VASP (PBEsol with hybrid band edges) run on crystal of CuI with zinc doping of 10^15 per cm³, thermally annealed at 200 °C following 225 °C growth at anion share 0.85 under hydrogen at 10^−3 bar (remark: hydrogen from H2 or its compound with the anion, whichever gives it the lower chemical potential) finished: log₁₀ of the free-hole density n_h in cm⁻³ = 18.88, base-10 logarithm of the compensating charge per cubic centimeter = 16.66
VASP (PBEsol with hybrid band edges) run on 4H-SiC:Al,Ge ([Al] = 10^18.1 cm⁻³, [Ge] = 10^19.8 cm⁻³, growth temperature 1750 °C, anion share 1) finished: log₁₀ of the free-hole density n_h in cm⁻³ = 16.05, acceptor energy level = 0.354 eV, dopant supersaturation = -0.236 eV
Our DFT code (r2SCAN) run on CdTe, doped with 10^18.3 cm⁻³ Li, grown at 1000 °C with anion share 0.98 finished: log₁₀ of the free-hole density n_h in cm⁻³ = 19.15, acceptor energy level = 0.0498 eV, log10 of the solubility limit in cm⁻³ = 21.39, dopant supersaturation = -0.920 eV
HSE06 defect energies in mass action run on SiC (polytype 4H, dopant Al, dopant concentration 10^17.5/cm³, growth temp. 1400 °C, anion share 1) finished: log₁₀ of the free-hole density n_h in cm⁻³ = 16.71, dopant supersaturation = -1.00 eV
VASP (PBEsol) run on (Be, O)-codoped GaAs (10^15.5 and 10^17.5 cm⁻³, respectively) grown at 600 °C and an anion share of 0.8 finished: log₁₀ of the free-hole density n_h in cm⁻³ = 16.41, base-10 logarithm of the compensating charge per cubic centimeter = 15.13, dopant supersaturation = 1.13 eV
Our DFT code (r2SCAN) run on CuInSe2, doped with 10^18 cm⁻³ Cd, grown at 450 °C with anion share 0.8 and copper share 0.5 finished: log₁₀ of the free-hole density n_h in cm⁻³ = 20.86, base-10 logarithm of the compensating charge per cubic centimeter = 17.69, dopant supersaturation = -0.395 eV
VASP (PBEsol with hybrid band edges) run on crystal of GaSb with zinc doping of 10^19.56 per cm³, thermally annealed at 400 °C following 700 °C growth at anion share 0.75 under hydrogen at 10^−1 bar finished: log₁₀ of the free-hole density n_h in cm⁻³ = 19.56, acceptor energy level = 0.0107 eV, base-10 logarithm of the compensating charge per cubic centimeter = 16.38, dopant supersaturation = -0.458 eV
VASP (PBEsol with hybrid band edges) run on WS₂:Nb (N_Nb = 10^19.8 cm⁻³, T_growth = 600 °C, anion share = 0.1) finished: log₁₀ of the free-hole density n_h in cm⁻³ = 18.65, acceptor energy level = 0.186 eV, dopant supersaturation = 0.0977 eV
Our DFT code (r2SCAN) run on SnSe:Na (N_Na = 10^18.92 cm⁻³, T_growth = 450 °C, anion share = 1) finished: log₁₀ of the free-hole density n_h in cm⁻³ = 19.89, base-10 logarithm of the compensating charge per cubic centimeter = 13.13, log10 of the solubility limit in cm⁻³ = 20.29, dopant supersaturation = -0.293 eV
Our DFT code (r2SCAN) run on MoSe₂:As (N_As = 10^17.5 cm⁻³, T_growth = 1025 °C, anion share = 0.7) finished: log₁₀ of the free-hole density n_h in cm⁻³ = 17.25, acceptor energy level = 0.103 eV, log10 of the solubility limit in cm⁻³ = 19.17, dopant supersaturation = -0.464 eV
VASP (PBEsol) run on carbon-doped GaP with a dopant concentration of 10^18.1 cm⁻³, annealed at 500 °C after growth at 1000 °C, an anion share of 0 and a hydrogen pressure of 10^−2 bar finished: log₁₀ of the free-hole density n_h in cm⁻³ = 18.01, acceptor energy level = 0.0392 eV, dopant supersaturation = 0.394 eV
Our DFT code (r2SCAN) run on 10^20 cm⁻³ Ga-doped germanium grown at a temperature of 700 °C finished: log₁₀ of the free-hole density n_h in cm⁻³ = 20.00, acceptor energy level = 0.00847 eV, dopant supersaturation = -0.566 eV